At the rev-vdW-DF2 level, SiCl3OH adsorbed on the Si-terminated (10-11) surface of hexagonal MoSi2 shows an O–H bond length in the adsorbate of 0.98 angstrom, an O–Si bond length in the adsorbate of 1.62 angstrom and a max. Si-Cl bond length (adsorbate) of 2.06 angstrom.
At the r2SCAN meta-GGA level, W2CoB2 (Immm) (remark: not checked against measurements) shows a total Fermi surface area, summed over both spins of 29.0 Å⁻², an average Fermi velocity of 4.29 ×10⁵ m/s and a Fermi-level DOS per atom of 0.485 states/(eV atom).
At the r²SCAN+rVV10 level, monoclinic P21/c ZrO2 with 6.25% cation-site Gd doping and 1.56% of O sites vacant for charge compensation (polar-phase (111) in-plane lattice, ε∥ = +2%, this phase in its lowest-energy epitaxial orientation, single quasirandom Zr30Gd2O63 supercell) shows a mass density of 6.113 g/cm^3 and an effective polar-mode frequency of 334 1/cm.
According to r²SCAN+rVV10, an isolated slab with 8 metal-atom layers built from bulk ferroelectric Pca21 HfO2 in the (011) orientation (P ∥ c, 3 NH3(ads) per face, 37 Å² cell) (remark: not checked against measurements) has an average Bader charge of O_3c on the P+ surface of -1.31 e, an average bond length of OH coordinated to 1 cation on the positively polarized surface of 2.04 angstrom and an average Bader charge of OH coordinated to 1 cation on the positively polarized surface of -0.71 e.